1. cyclo-C(CH$_3$)CH$_2$CH$_2$CH$_2$CH$_2$ adsorbed on Rh(211): r²SCAN+rVV10//rev-vdW-DF2 (remark: the same calculation in rev-vdW-DF2 missed its lab check; the slab's lower magnetic state isn't used) formation energy relative to CH$_4$(g) and H$_2$(g) 3.74 eV
2. SiN adsorbate on the Al/Rh-terminated RhAl(110) facet: rev-vdW-DF2 (remark: this method missed its lab check) formation energy taking NH$_3$(g), SiH$_4$(g) and H$_2$(g) as reference states -0.11 eV